Calculated properties

| Compound | Space group | Functional | Result |
|---|---|---|---|
| Ca2Ni12P7 | P-6, hexagonal | r2SCAN | mean Bader basin volume (Ca) 11.5 Å³; mean Bader basin volume (Ni) 10.8 Å³; mean Bader basin volume (P) 14.9 Å³ |
| YHfNi | P4/nmm | r2SCAN | reflectance (450 nm) 46 %; reflectance (550 nm) 46 %; reflectance (633 nm) 50 %; reflectance (650 nm) 50 % |